Simulation summary

1. HfNbCN (space group R3m): LDA volume 11.1 Å³ per atom